DFT results

Σ13 (431)[-111] symmetric tilt grain boundary in bcc Mo, 0 K tensile test along the GB normal without lateral cell relaxation, 450 eV cutoff, 40-site bicrystal with a minimum width of 2.7 Å and a boundary every 13 Å by r²SCAN => mean lateral stress at the peak normal stress (tension positive) 17.5 GPa, shear stress on the boundary plane at the highest normal stress 0.0 GPa
Ga substituting for Al at the Σ7 (321)[-111] symmetric tilt grain boundary in fcc Al, one Ga atom per 0.30 nm² of boundary, pulled along its normal at 0 K with the lateral lattice held, 52-site bicrystal 4.9 Å across at its narrowest with boundaries 14 Å apart by r²SCAN (remark: a rearranged structure's, as its atoms slid first) => mean lateral stress at the peak normal stress (tension positive) 6.3 GPa, shear stress on the boundary plane at the highest normal stress 0.0 GPa
Ti substituting for Cu at the Σ5 (210)[001] symmetric tilt grain boundary in fcc Cu, one Ti atom per 0.14 nm² of boundary, pulled along its normal at 0 K with the lateral lattice held, 30-site bicrystal 3.6 Å across at its narrowest with boundaries 12 Å apart by r²SCAN => mean lateral stress at the peak normal stress (tension positive) 11.9 GPa, shear stress on the boundary plane at the highest normal stress 0.0 GPa